1. beta1-potassium hexafluorouranate(IV), (10-10)-oriented surface, slab thickness = 5.7 Å: DFT-PBEsol electron affinity (EA) 2.48 eV
2. Hf2ZrTiS8 (P3m1), neutral Hf monovacancy (site 1 of 2), calculated in a cell of 36 atoms: GW (G0W0@r2SCAN) calculated largest gap near EF 1.484 eV, calculated occupied-unoccupied gap 1.484 eV